Simulation summary

formula; symmetry; system; method; result
Al3PAs2; Cmc21; -; SevenNet-0 (machine-learned potential); Debye temperature from elastic constants 390.6 K
Al8 Ir2 Rh1; Immm; (0 0 1) facet, film 17.1 angstroms in thickness; PBEsol; surface energy σ 1.85 J m-2